Computed values

## orthorhombic VMoP2 [Imm2]
r²SCAN results
ρ: 6.28 g/cm³
ΔE vs. competing phases: 19 meV atom⁻¹
cohesive energy: 5.06 eV per atom
N(EF): 0.50 per eV per atom

## pyrite-type nickel diselenide [Pa-3]
GGA-PBE results
ρ: 6.88 g/cm³
ΔE vs. competing phases: 42 meV atom⁻¹
cohesive energy: 3.56 eV per atom
N(EF): 0.61 per eV per atom
experiment: density = 6.792 g/cm³ (pyrite, powder, X-ray)

## tetragonal KNi2Co2Se4 [I-4m2]
r²SCAN+rVV10 results
ρ: 5.60 g/cm³
cohesive energy: 3.95 eV per atom
N(EF): 0.376 per eV per atom

## cubic BiSI (bismuth sulfoiodide) [F-43m]
r²SCAN+rVV10 results
ρ: 5.55 g/cm³
ΔE vs. competing phases: 38 meV atom⁻¹
cohesive energy: 2.82 eV per atom
experiment: BiSI (Pnma): density = 6.87 g/cm³ (298 K, X-ray)